SCAN+rVV10 predicts that fcc Ar (Fm-3m) (+1.6% biaxial strain in the (111) plane) has a volume of 33.7 Å³/atom. DFT-PBEsol predicts that MnFeSn2 (P4/mmm) (remark: not the ground state) has a density of states within about 0.2 eV of the Fermi level of 1.087 states/eV per atom, a mean Fermi velocity of 2.664 10⁵ m/s, a spin polarisation near the Fermi level of -45.93 % and a largest spin moment on one atom of 2.538 μB. PBEsol+DMFT predicts that HfNbO4 (P-42_1m) has a largest lasting moment of a d shell in the paramagnet of 0.678 μB, a largest instantaneous moment of a d shell of 1.488 μB and a mass enhancement of the quasiparticles of 1.948. hybrid DFT (HSE06) predicts that PtTiGeSi (P4mm) has a formation energy of -0.48 eV/atom. SevenNet-l3i5 (machine-learned potential) predicts that Zr2TaMn3 (P4/mmm) has a volume of 16.1 Å³/atom. DFT-PBEsol gives BaAg2CuF8 (I-4) (at p = 15 GPa) a density of states within about 0.4 eV of the Fermi level of 0.288 states/eV per atom, a spin polarisation near the Fermi level of 25.05 % and a largest spin moment on one atom of 0.511 μB. MACE-MPA-0 (machine-learned potential) gives AuPdCo6In4 (P3m1) a shear modulus (Hill average) of 20.58 GPa, a Young's modulus (Hill average) of 58.37 GPa, an elastic constant C11 of 186.0 GPa, an elastic constant C12 of 108.1 GPa, an elastic constant C13 of 75.48 GPa and an elastic constant C33 of 187.1 GPa. GAM predicts that AgKMnTe2 (I-4m2) has a largest spin moment on one atom of 4.209 μB. hybrid DFT (HSE06) predicts that CaIn2Te4 (I422) (-1.5% biaxial strain in the (001) plane) has a strain normal to the (001) plane of 0.575 %. DFT (r2SCAN) gives Y8CoAg2 (C2/m) (uniaxial strain ∥ [001]: -0.75%) a longest distance from Ag to its first shell of neighbours of 3.409 Å and a mean transverse strain of 0.274 %. DFT (r2SCAN) gives NaCd4Bi3 (P4/mmm) a density of states within about 0.2 eV of the Fermi level of 0.188 states/eV per atom. SevenNet-l3i5 (machine-learned potential) gives TiCo4Al3 (I4/mmm) an elastic constant C44 of 91.05 GPa, a Poisson's ratio (Hill average) of 0.320, a longitudinal speed of sound in a polycrystal of 6.359 km/s, a transverse speed of sound in a polycrystal of 3.274 km/s and an elastic Debye temperature of 476.4 K. DFT (r2SCAN) predicts that Ta3Pb (I-42m) has a volume of 20.0 Å³/atom. MS2 gives KMg4As3 (R-3m) (remark: doubtful) a mean electron effective mass of 0.17 m_e. Stillinger-Weber (force field) predicts that ordered Cd0.25Zn0.75Se0.25Te0.75 (Amm2) has a shear modulus (Hill average) of 26.09 GPa, a Young's modulus (Hill average) of 68.85 GPa, a Poisson's ratio (Hill average) of 0.320, a longitudinal speed of sound in a polycrystal of 4.162 km/s, a transverse speed of sound in a polycrystal of 2.143 km/s and an elastic Debye temperature of 234.9 K. rMS-RPBEl predicts that HfTiP (P-62m) (uniaxial strain ∥ [11-20]: +0.5%) has a density of states within about 0.2 eV of the Fermi level of 0.874 states/eV per atom, an energy relative to the unstrained cell of 0.338 meV/atom and a uniaxial stress, positive in tension of 1.180 GPa. SevenNet-l3i5 (machine-learned potential) gives Ba4HgPb2 (R-3m) (constrained to the Sr4HgPb2 lattice) an elastic constant C44 of 7.96 GPa, a Poisson's ratio (Hill average) of 0.386, a longitudinal speed of sound in a polycrystal of 2.663 km/s, a transverse speed of sound in a polycrystal of 1.146 km/s and an elastic Debye temperature of 114.0 K. SevenNet-0 (machine-learned potential) predicts that PbReF6 (R-3m) has a lowest optical phonon at the zone centre (negative if imaginary) of -71.71 cm⁻¹. PBEsol+DMFT gives TaCo6Cu (P4/mmm) (uniaxially strained by +3% along [001], zero transverse strain) a largest lasting moment of a d shell in the paramagnet of 0.977 μB, a largest instantaneous moment of a d shell of 1.653 μB and a mass enhancement of the quasiparticles of 2.217. hybrid DFT (HSE06) predicts that ordered Sn0.2Ge0.8S0.2Se0.8 (R3m) has a theoretical smallest direct gap of 0.593 eV. TM gives Sc2IrAgAl4 (Amm2) ((010)-plane biaxial strain: -1.5%) a density of states within about 0.2 eV of the Fermi level of 0.456 states/eV per atom. B3LYP gives Ga6AlBN4As4 (P1) ((001)-plane biaxial strain: +3%) a theoretical smallest direct gap of 0.499 eV. RPA@r2SCAN predicts that SbGaO3 (Pm-3m) has a formation energy of -1.29 eV/atom. r2SCAN+rVV10 gives TiMoReSe6 (Cm) (on the lattice of TiMoReS6) a mean distance to the nearest neighbour of 2.478 Å and a mean distance from the Se site to its 3 nearest neighbours of 2.486 Å. r2SCAN+D3(BJ) predicts that Ag5Au2 (I4/mmm) has a theoretical band gap of 0.00 eV. hybrid DFT (HSE06) predicts that Rb2Al2BiAsH2 (Pm) (uniaxial strain ∥ [010]: -1.6%) has a theoretical band gap of 1.98 eV. DFT-PBEsol gives Mo3Al4 (I4/mmm) a density of states within about 0.2 eV of the Fermi level of 0.681 states/eV per atom. hybrid DFT (HSE06) predicts that CrWB8 (Pmn2_1) (at p = 8 GPa) has a density of states within about 0.4 eV of the Fermi level of 0.073 states/eV per atom. PET-OMat-S (machine-learned potential) predicts that Ni2AgCu4 (Imm2) has a shear modulus (Hill average) of 48.03 GPa, a Young's modulus (Hill average) of 130.0 GPa, a Poisson's ratio (Hill average) of 0.353, a longitudinal speed of sound in a polycrystal of 4.785 km/s, a transverse speed of sound in a polycrystal of 2.280 km/s and an elastic Debye temperature of 330.7 K. DFT-PBEsol gives La2YIn3Te6 (C2/m) a theoretical band gap of 0.00 eV. HSE06+BSE predicts that cubic CaZrO3 has a binding energy of the lowest direct exciton of 0.444 eV, an energy of the lowest bright exciton of 4.791 eV and a refractive index at 589 nm with excitons of 2.109. Experimentally, CaZrO3 (orthorhombic perovskite, Pnma) has a refractive index of 2.05 (at 589 nm, least principal value). DFT (r2SCAN) predicts that Nb2TaAl (P4/mmm) has a density of states within about 0.2 eV of the Fermi level of 0.595 states/eV per atom, a mean Fermi velocity of 3.456 10⁵ m/s, a shear modulus (Hill average) of 68.74 GPa, a Young's modulus (Hill average) of 182.2 GPa, an elastic constant C11 of 248.3 GPa and an elastic constant C12 of 156.5 GPa.